Computed values

r2SCAN+rVV10 run on a free-standing (001) film of 6 cation layers cut from antipolar orthorhombic (Pbca) Hf0.5Zr0.5O2, indexed on a 10.0 × 5.2 × 5.1 Å cell, Hf and Zr in alternate planes, with 2 HF taken up on each face per 53 Å² cell (remark: not checked against measurements) finished: surface stress along the cell's 5.24 Å edge (positive if tensile) = 0.27 N/m, surface stress perpendicular to the cell's 5.24 Å edge (positive if tensile) = 0.57 N/m, magnitude of the shear surface stress along the cell's 5.24 Å edge = 0.00 N/m